We ran r2SCAN on W2AlC (P63/mmc, no. 194) and found that its formation energy from the elements is 0.10 eV/atom. We ran r2SCAN on Zr5W3Re4Si6 (Amm2, no. 38) and found that its formation energy from the elements is -0.66 eV/atom. When Sc17RuMo3O36 (P1, no. 1) is calculated with r2SCAN, the formation energy from the elements is -3.33 eV/atom. When M-type gadolinium tantalate (C2/c, no. 15) is calculated with r2SCAN, the formation energy from the elements is -3.51 eV/atom. We ran r2SCAN on NiGa32As32 (R3m, no. 160) and found that its formation energy from the elements is -0.42 eV/atom. When Ba7S3F8 (R-3m) is calculated with r²SCAN+rVV10, the formation energy from the elements is -3.62 eV/atom. We ran r2SCAN on YThGe2 (Amm2, no. 38) and found that its formation energy from the elements is -0.85 eV/atom. We ran r²SCAN+rVV10 on RbInTeSe (R3m) and found that its formation energy from the elements is -0.88 eV/atom. We ran r²SCAN+rVV10 on AgS2 (Pbcm, no. 57) and found that its formation energy from the elements is 0.04 eV/atom. When lanthanum niobate (LaNbO4) (I41/a, no. 88) is calculated with r2SCAN, the formation energy from the elements is -3.44 eV/atom. We ran r2SCAN on Ni3Sn8 (P4/mmm) and found that its formation energy from the elements is -0.07 eV/atom. We ran r2SCAN on TiPd6Ge (Fm-3m) and found that its formation energy from the elements is -0.47 eV/atom.